Simulation summary

formula, symmetry, case, theory, Seebeck coefficient α for a doping density of 1e+18/cm³ at 900 K [μV/K], Seebeck coefficient α for a doping density of 1e+19/cm³ at 900 K [μV/K], Seebeck coefficient α for a doping density of 1e+20/cm³ at 900 K [μV/K], Seebeck coefficient α for a doping density of 1e+21/cm³ at 900 K [μV/K]
La2GaN3, C2/c, free carriers (electrons), HSE06 with spin–orbit coupling, -704, -506, -311, -137
Ga2SbP, I-42d, free carriers (electrons), r2SCAN with spin–orbit coupling, -650, -456, -267, -120
Bi2(SO4)(TeO3)2, C2/c, free carriers (electrons), HSE06 with spin–orbit coupling, -768, -570, -371, -172
Bi3In3S8, R-3m, free carriers (electrons), HSE06 with spin–orbit coupling, -9, -9, -8, -4